formula, space group, functional, C44 [GPa], VRH Poisson's ratio, longitudinal wave speed cL in a polycrystal [km s⁻¹], transverse acoustic velocity vT in polycrystalline form [km s⁻¹], θD from elastic constants [K]
Fe2Co5Pt3, "P3m1, #156", EAM (force field), 59.76, 0.367, 4.482, 2.051, 296.2